1. Li$_{2}$VTe$_{2}$ (R$\bar{3}$m, no. 166): r2SCAN with the gap of HSE06, with independent particles film extinction coefficient at 193 nm 1.86, refractive index n of the film at 193 nm 2.22
2. KNaGdScS4 (P21/c): r2SCAN with the gap of HSE06, with independent particles film extinction coefficient at 193 nm 1.21, refractive index n of the film at 193 nm 2.15
3. CaPd$_{3}$O$_{4}$ (Pm$\bar{3}$n, no. 223): r2SCAN, with independent particles film extinction coefficient at 193 nm 1.34, refractive index n of the film at 193 nm 1.85
4. CsCaInS3 (Pnma): r2SCAN with the gap of HSE06, with independent particles film extinction coefficient at 193 nm 1.32, refractive index n of the film at 193 nm 2.35